Simulation summary

tetragonal RhCd2Zn3 [P4/mmm, #123] by PBEsol => calculated bandgap energy 0.00 eV